tetragonal AgCo2Ni (space group P4mm) was studied in PET-OMat-S (machine-learned potential), where its bulk modulus equals 148 GPa.
orthorhombic Ca2ZnBi2 (space group Ibam) was studied in PET-OMat-S (machine-learned potential), where its bulk modulus equals 34 GPa.